compound, space group, system, functional, remark, result
MgScNiCu, F-43m, "(110) surface, 8.8 Å film", DFT-LDA, -, N(E) within ~0.2 eV of E_F 0.687 states/eV per atom
monoclinic ordered Sr0.5Ca0.5Mg2O3, C2/m, -, rigid-ion Morse (force field), -, θ_D from elastic constants 549.2 K
AuNiSb, F-43m, "Pt substituting for Au, 1 in 8", rev-vdW-DF2, -, N(E) within ~0.4 eV of E_F 0.572 states/eV per atom
cubic BaZrO3, Pm-3m, "Zn substituting for Zr, 1 in 8", WC, "doubtful: the moment doesn't fit the electron count, so bands are partly filled on this k-mesh", total spin magnetic moment of the cell 1.369 Bohr magnetons; largest local spin magnetic moment μ_spin 0.153 Bohr magnetons
cubic UAl3 (uranium trialuminide), Pm-3m, "(111)-oriented surface, 4.9 Å thick film", DFT-LDA, not the ground state, magnetic moment 0.61 μB/atom
tetragonal Pt2NiGa, P4/mmm, "Al incorporated on the Ga sublattice (AlGa), 1-in-8 replacement", optB86b-vdW, -, N(E) within ~0.4 eV of E_F 0.785 states/eV per atom; spin polarization near the Fermi level -13.33 %; largest local spin magnetic moment μ_spin 0.354 Bohr magnetons
La2PbI2, P-3m1, "sheet, 3 layers", HSE06+D3(BJ), -, electron effective mass 0.25 m_0
rhombohedral CoCu2Al2, R3m, "Si incorporated on the Al sublattice (SiAl) (next to 9 Al and 3 Co), 1-in-14 replacement", r²SCAN, doubtful, total spin magnetic moment of the cell 10.1 Bohr magnetons
Ga3N2P, Imm2, "(100) surface, 6.8 Å film", DFT-LDA, -, ionisation energy 5.62 eV
hexagonal MnCuGa, P-6m2, "(11-20)-oriented surface, 8.1 Å thick film", HSEsol, -, calculated band gap 0.00 eV
orthorhombic ordered In0.375Ga0.25Al0.375N, Cmm2, -, DD-PBE0, -, calculated largest energy gap near the Fermi level 2.221 eV; calculated E_gap (HOMO-LUMO) 2.221 eV
monoclinic Rb2CaBr4, C2/m, "(010)-oriented surface, 10.8 Å thick film", HSE, -, ionisation energy 6.78 eV
rhombohedral V3PO7, R3m, "(11-20)-oriented surface, 12.0 Å thick film", SevenNet-l3i5 (machine-learned potential), -, E_surf 1.27 J/m^2
orthorhombic Cs2AgNbSe4, Fddd, "Ti incorporated on the Nb sublattice (TiNb), 1-in-4 replacement", PET-OMat-S (machine-learned potential), -, substitution energy E_sub -0.14 eV
orthorhombic Sr2IrGe, Amm2, "(110)-oriented surface, 9.5 Å thick film", BLYP, -, N(E) within ~0.2 eV of E_F 0.578 states/eV per atom
VCu2, -, "(101) film, approx. thickness: 10 Å, orientation: {331} (parent cubic basis), substitution: Au for outermost Cu", r²SCAN, -, N(E) within ~0.2 eV of E_F 0.775 states/eV per atom; spin polarization near the Fermi level -0.66 %; largest local spin magnetic moment μ_spin 1.419 Bohr magnetons
trigonal Nb6WCN6, P3m1, -, GGA-PBEsol, -, K_0 345 GPa
orthorhombic MoIr5RhGa, Pmmm, -, HSE, -, N(E) within ~0.4 eV of E_F 0.411 states/eV per atom; Voigt–Reuss–Hill shear modulus 191.3 GPa; aggregate Young's modulus Y (VRH) 481.5 GPa; highest Γ-point phonon frequency of the simulation cell 223.1 1/cm; mixing enthalpy with respect to P4/mmm MoRh6Ga and P4/mmm MoIr6Ga -6.819 meV atom⁻¹; Poisson's ratio (Hill) 0.259
orthorhombic Cs2Li2TiSe4, C222, -, r²SCAN, -, average volume per atom 30.8 Å3/atom
monoclinic ZrMoSe4, Cm, "sheet, 1-layer slab", r²SCAN, doubtful: it includes the strain energy of another functional's geometry, ΔH_f -1.00 eV/atom
trigonal Ta2NbWC2, P3m1, "(11-20)-oriented surface, 6.2 Å thick film", r²SCAN+SOC, doubtful: it includes the strain energy of another functional's geometry, E_surf 3.61 J/m^2
Nb2W5C7, P-6m2, "B substituting for C (site 2 of 4), 14.3% B", rVV10, -, N(E) within ~0.4 eV of E_F 0.426 states/eV per atom
monoclinic Ti3PtSi4, Pm, "Ta incorporated on the Ti sublattice (TaTi) (site 3 of 3), 1-in-12 replacement", GGA-PBEsol, -, N(E) within ~0.4 eV of E_F 0.614 states/eV per atom
CdO (cadmium monoxide), -, "(10-10) film, approximately 13 Å thick", GGA-PBEsol, -, ionisation energy 5.68 eV